Calculated properties

The (001) surface of LaVO3 (Pnma) was studied in r2SCAN, where its IP equals 3.58 eV.
Within r2SCAN, the (0001) surface of MgPa2O6 (P-31m) is found to have an IP of 7.82 eV.
ordered CaTe0.25S0.75 (31-1) (C2/m) was studied in r²SCAN+rVV10, where its IP equals 4.95 eV.
AgCu2SbSe4 (001) (I-42m) was studied in r2SCAN, where its IP equals 5.10 eV.